Cu$_{6}$YO$_{8}$ in No. 225, neutral vacant Y site, supercell of 60 atoms
functional: DFT (r2SCAN)
density of states within about 0.4 eV of the Fermi level: 0.476 states/eV per atom

NiFeGe in No. 189
functional: mBEEF
density of states within about 0.4 eV of the Fermi level: 0.633 states/eV per atom
spin polarisation near the Fermi level: -51.46 %
largest spin moment on one atom: 2.462 μB

Ti$_{3}$Te in No. 223, neutral Te-on-Ti antisite, supercell of 32 atoms
functional: DFT (PBEsol)
density of states within about 0.4 eV of the Fermi level: 1.151 states/eV per atom

RhNi4Cu15 in P4/mmm
functional: r2SCAN+rVV10
density of states within about 0.4 eV of the Fermi level: 0.707 states/eV per atom

D022 Al$_{3}$V, substitutional Ga on the Al site (site 1 of 2), 1 in every 27 substituted
functional: r2SCAN+SOC
density of states within about 0.4 eV of the Fermi level: 0.246 states/eV per atom

Cu$_{2}$Ag in No. 139, neutral vacant Ag site, supercell of 27 atoms
functional: DFT (r2SCAN)
density of states within about 0.4 eV of the Fermi level: 0.286 states/eV per atom

Mo$_{3}$TiS$_{2}$Se$_{6}$ in No. 156
functional: BEEF-vdW
density of states within about 0.4 eV of the Fermi level: 0.174 states/eV per atom

Ga$_{3}$PdCa$_{3}$Ge$_{2}$ in No. 157, substitutional Si on the Ge site, 1 in every 6 substituted
functional: hybrid DFT (HSE06)
density of states within about 0.4 eV of the Fermi level: 0.285 states/eV per atom

Al$_{3}$GaAu$_{4}$Sr$_{2}$ in No. 115, neutral vacant Sr site, supercell of 30 atoms
functional: rMS-RPBEl
density of states within about 0.4 eV of the Fermi level: 0.464 states/eV per atom

Ni$_{9}$ScGe$_{2}$ in No. 123, substitutional Si on the Ge site, 1 in every 8 substituted
functional: optPBE-vdW
density of states within about 0.4 eV of the Fermi level: 0.775 states/eV per atom

GaZnRu$_{2}$Sc$_{4}$ in No. 166
functional: SG4
density of states within about 0.4 eV of the Fermi level: 0.570 states/eV per atom

Pd9NiSn2 in P4/mmm, Cd substituting for Pd (site 2 of 4), 11.1% Cd
functional: AM05
density of states within about 0.4 eV of the Fermi level: 0.898 states/eV per atom
spin polarisation near the Fermi level: -23.64 %
net spin moment of the cell: 0.797 μB
largest spin moment on one atom: 0.537 μB

Nb2Mo2S7Se in P3m1, As substituting for S (site 1 of 7), 1 in 21
functional: GFN1-xTB (tight binding)
remark: doubtful: it relaxed to a cell whose proportions differ from the given one's by over 8%
density of states within about 0.4 eV of the Fermi level: 0.611 states/eV per atom

Ti$_{6}$NO in No. 148
functional: DFT-LDA
density of states within about 0.4 eV of the Fermi level: 0.764 states/eV per atom

FeRh4ZnIn2 in P4/mmm, neutral Rh vacancy, 32-atom cell
functional: DFT (r2SCAN)
density of states within about 0.4 eV of the Fermi level: 0.339 states/eV per atom
spin polarisation near the Fermi level: -24.64 %
net spin moment of the cell: 17.24 μB
largest spin moment on one atom: 3.485 μB

AlPtCa in No. 62
functional: r2SCAN+D3(BJ)-ATM+SOC
density of states within about 0.4 eV of the Fermi level: 0.476 states/eV per atom

Sr2Mg5In3 in P-4m2
functional: hybrid DFT (HSE06)
density of states within about 0.4 eV of the Fermi level: 0.401 states/eV per atom

NbW2B6 in R-3m
functional: DFT (r2SCAN)
density of states within about 0.4 eV of the Fermi level: 0.327 states/eV per atom
energy of mixing from NbB2 and WB2 in the P6/mmm structure: -24.35 meV/atom

Ge$_{2}$BiInTe$_{5}$ in No. 156
functional: rVV10
density of states within about 0.4 eV of the Fermi level: 0.334 states/eV per atom

Ag$_{5}$CuNi$_{8}$ in No. 38
functional: DFT (PBEsol)
density of states within about 0.4 eV of the Fermi level: 1.103 states/eV per atom
spin polarisation near the Fermi level: -57.01 %
largest spin moment on one atom: 0.585 μB
energy of mixing from Ni4Cu3 and Ni4Ag3 in the I4/mmm structure: 22.02 meV/atom

Sc$_{4}$GeC$_{2}$Bi in No. 187
functional: DFT (r2SCAN)
density of states within about 0.4 eV of the Fermi level: 0.277 states/eV per atom

C15 Rh$_{2}$La, substitutional Co on the Rh site, 1 in every 16 substituted
functional: hybrid DFT (HSE06)
density of states within about 0.4 eV of the Fermi level: 0.428 states/eV per atom

Y2Sc2BBr5 in C2/m
functional: rMS-RPBEl
density of states within about 0.4 eV of the Fermi level: 0.384 states/eV per atom

Ga$_{3}$CuGe in No. 152
functional: DFT (r2SCAN)
density of states within about 0.4 eV of the Fermi level: 0.303 states/eV per atom
energy of mixing from CuGe4 and CuGa4 in the P3121 structure: -39.09 meV/atom